[r2SCAN] MgZnO2 (R3m), at 10 GPa (remark: doubtful: two programs disagree under PBEsol): mean lattice thermal conductivity at 300 K with a single isotope of each element = 53.40 W/(m K)
[PBEsol] Hf1 O4 Sn1 (Pmn21) (remark: doubtful: two programs disagree under PBEsol): mean lattice thermal conductivity at 300 K with a single isotope of each element = 19.63 W/(m K)
[r2SCAN] PbGe (Imm2) (remark: doubtful; metallic, and in good metals electrons carry most of the heat; the lattice part leaves out scattering by electrons, so may be too high): mean lattice thermal conductivity at 300 K with a single isotope of each element = 6.132 W/(m K)